{"formula": "discandium carbide", "sg": "P-3m1, no. 164", "case": "(10-10) face, film thickness 5.7 Å", "xc": "LDA", "density of states within about 0.2 eV of the Fermi energy [states/eV per atom]": 1.258}
{"formula": "CoSe2", "sg": "Fd-3m", "case": "(001) surface, 11.9 Å film", "xc": "HSE", "density of states within about 0.2 eV of the Fermi energy [states/eV per atom]": 0.433}
{"formula": "TiCoSn", "sg": "P63/mmc", "case": "(10-10) surface, 11.4 Å film", "xc": "HSE", "density of states within about 0.2 eV of the Fermi energy [states/eV per atom]": 0.584}
{"formula": "LuCuAs2", "sg": "P4/nmm, no. 129", "xc": "GGA-PBEsol", "density of states within about 0.2 eV of the Fermi energy [states/eV per atom]": 0.216}